Calculated properties

Q: What does r²SCAN+rVV10 give for a C atom (in C6H13O3V; bonded to O and 2 C) of the adsorbed product of the step O-VO(OiPr)2* + H → O-VO(OiPr)(OCMe2)* + H2 (earlier: VO(OiPr)3 binds at O-H and loses OiPr as iPrOH) on OH-terminated α-cristobalite SiO₂(101) bearing 4.9 single Si–OH groups per square nanometer (at a coverage of 0.61/nm²) (remark: the product may have lower forms)?
A: The d_C-O is 1.23 Å, the interatomic distance between bonded C atoms is 1.49 Å and the height relative to the topmost heavy atom of the surface before adsorption is 2.0 Å.

Q: What does r²SCAN+rVV10 give for a C atom (in C5H2F6O2; bonded to O and 2 C, and to Si of the surface) of reacted hexafluoroacetylacetone (enol) (inserted into a surface Si-Si bond) on Si(100)-2×1 surface saturated with H–Si–Si–NH₂ dimers, all oriented the same way within a row (at a coverage of 0.85/nm²) (remark: other products may be lower)?
A: The d_C-O is 1.42 Å, the minimum bond distance r_min(C–C) is 1.51 Å, the upper end of the C–C bond-length range is 1.54 Å, the bond length between adsorbate C and surface Si is 1.97 Å and the height relative to the topmost heavy atom of the surface before adsorption is 0.0 Å.

Q: What does DFT-r2SCAN give for a Ca-on-Zr substitution paired with a C-on-O substitution in monoclinic ZrO₂ (defect charge -1, O site with CN = 3, C1 point symmetry)?
A: The d(C–O) at the defect is 1.440 Å and the total spin magnetic moment is 1 μ_B.

Q: What does PBEsol at r²SCAN's lattice give for a C-on-Al substitution paired with a C-on-Al substitution in α-Al₂O₃ (R3̄c) (q = +4, point group C_i)?
A: The 2nd smallest bond length r(C–O) at the defect centre is 1.271 Å and the shortest C–O bond length at the defect is 1.271 Å.

Q: What does RPBE at r²SCAN's lattice give for a Zn-on-Ga substitution paired with a C-on-O substitution in beta-Ga₂O₃ (charge state 0, 3-fold coordinated O site and 4-fold coordinated Ga site, C1 symmetry)?
A: The d(C–O) at the defect is 1.476 Å.

Q: What does r²SCAN+rVV10 give for a C atom (in CO; bonded to O, and to N and Si of the surface) of reacted CO (inserted into a surface Si-N bond) on amorphous Si₃N₄ surface with F and NH densities of 4.3 and 4.3 nm⁻², respectively (at a coverage of 0.86/nm²) (remark: one small patch, and a learned potential made the glass; the surface is metastable, as it has a lower form; other products may be lower)?
A: The d_C-O is 1.22 Å, the bond length between adsorbate C and surface N is 1.38 Å, the bond length between adsorbate C and surface Si is 1.90 Å and the height relative to the topmost heavy atom of the surface before adsorption is -0.3 Å.

Task: estimate the PBEsol at r²SCAN's lattice result for an Y-on-Hf substitution paired with a C-on-O substitution in HfO₂ (Pca2₁) (defect charge 0, O site with CN = 4, C1 point symmetry).
Answer: d(C–O) at the defect 1.445 Å